First-principles data

r2SCAN+SOC predicts that holes in chalcopyrite CuGaS2 in I-42d has a 900 K Seebeck coefficient when doped to 1e+18 carriers per cubic centimeter of 750 μV K⁻¹, a 900 K Seebeck coefficient when doped to 1e+19 carriers per cubic centimeter of 557 μV K⁻¹, a 900 K Seebeck coefficient when doped to 1e+20 carriers per cubic centimeter of 362 μV K⁻¹ and a 900 K Seebeck coefficient when doped to 1e+21 carriers per cubic centimeter of 185 μV K⁻¹. DFT-r2SCAN gives Na2UTeO7 in Ama2 an rms atomic displacement of sodium per Cartesian direction at 0 K of 0.073 angstrom, an rms atomic displacement of uranium per Cartesian direction at 0 K of 0.027 angstrom, an rms atomic displacement of tellurium per Cartesian direction at 0 K of 0.028 angstrom and an rms atomic displacement of oxygen per Cartesian direction at 0 K of 0.060 angstrom. r2SCAN+SOC gives holes in Pb5ZrTi4O15 in Cmm2 a 300 K Seebeck coefficient when doped to 1e+18 carriers per cubic centimeter of 490 μV K⁻¹, a 300 K Seebeck coefficient when doped to 1e+19 carriers per cubic centimeter of 293 μV K⁻¹, a 300 K Seebeck coefficient when doped to 1e+20 carriers per cubic centimeter of 112 μV K⁻¹ and a 300 K Seebeck coefficient when doped to 1e+21 carriers per cubic centimeter of 25 μV K⁻¹. DFT-r2SCAN gives A15 Zr3Au a Δ_SC of 0.51 meV, a relative spread of the superconducting gap of 36 %, a London penetration depth λ_L of 68 nm, a coherence length of 84 nm, a Sommerfeld constant γ including the electron-phonon factor (1 + λ) of 15 mJ/(K² mol of formula units) and a DOS at E_F summed over both spin channels of 0.96 per eV per atom.